Within PBE, a neutral Ga interstitial in In2GaAlAs4 (P-42m) (32-atom cell, from the pure elements) is found to have a defect formation energy of 2.3 eV. Within EAM (force field), a neutral monovacancy (V_{Ag}) (site 1 of 2) in 4H-Ag (P63/mmc) (36-atom cell, chemical potentials of the pure elements) is found to have a defect formation energy of 1.0 eV. Within revPBE, neutral interstitial Ba (Ba_{i}) in Ba2HfO4 (I4/mmm) (35-atom cell, chemical potentials of the pure elements) (remark: doubtful: it includes the strain energy of another functional's geometry) is found to have a defect formation energy of 6.1 eV. A neutral O vacancy (V_{O}) (next to 6 Mg) in Mg3ZnO4 (Pm-3m) (32-atom cell, chemical potentials of the pure elements) was studied in PBEsol, where its defect formation energy equals 6.8 eV. Within PBEsol, a neutral Li-on-Al antisite in Li3GaAl2O6 (C2/m) (36-atom cell, from the pure elements) is found to have a defect formation energy of 6.9 eV. A neutral Zn vacancy (V_{Zn}) (site 2 of 2) in Zn3CdAs8 (C222) (24-atom cell, chemical potentials of the pure elements) was studied in PBEsol, where its defect formation energy equals 1.9 eV. A neutral C vacancy (V_{C}) in CaCN2 (R-3m) (52-atom cell, chemical potentials of the pure elements) was studied in PBE (remark: doubtful: it includes the strain energy of another functional's geometry), where its defect formation energy equals 2.8 eV. A neutral In vacancy (V_{In}) in In3GaAs4 (P-43m) (32-atom cell, chemical potentials of the pure elements) was studied in PW91 (remark: doubtful: it includes the strain energy of another functional's geometry), where its defect formation energy equals 3.1 eV. Within PBEsol, a neutral Ge vacancy (V_{Ge}) (site 2 of 2) in GeSi2N4 (Pm) (28-atom cell, chemical potentials of the pure elements) is found to have a defect formation energy of 9.1 eV. A neutral Al vacancy (V_{Al}) in MgGaAlO4 (Imma) (28-atom cell, chemical potentials of the pure elements) was studied in PBE, where its defect formation energy equals 11.6 eV. Within PBE, a neutral C vacancy (V_{C}) in rock-salt ZrC (Fm-3m) (C-rich limit, 32-atom supercell) (remark: doubtful: it includes the strain energy of another functional's geometry) is found to have a defect formation energy of 1.2 eV. Within PBE+D4, a neutral S vacancy (V_{S}) (site 1 of 6) in Cd2HgS3 (P3m1) (36-atom cell, chemical potentials of the pure elements) (remark: doubtful: it includes the strain energy of another functional's geometry) is found to have a defect formation energy of 1.2 eV. Neutral interstitial Se (Se_{i}) in Zn3SeTe2 (P3m1) (24-atom cell, chemical potentials of the pure elements) was studied in PET-OMat-S (machine-learned potential), where its defect formation energy equals 1.6 eV. A neutral P-on-Ga antisite in wurtzite GaP (P63mc) (under -1.5% of biaxial strain in the (0001) plane, 36-atom cell, P-rich) was studied in PET-OMat-S+D3(BJ) (machine-learned potential), where its defect formation energy equals 1.7 eV. A neutral S vacancy (V_{S}) (next to 2 Hf and 1 Ti) in HfTiS2Se2 (Pm) (24-atom cell, chemical potentials of the pure elements) was studied in LDA (remark: doubtful: it includes the strain energy of another functional's geometry), where its defect formation energy equals 3.3 eV. Within PBE, a neutral O interstitial in Re7B3 (P63mc) (40-atom cell, Re-rich) is found to have a defect formation energy of 1.8 eV.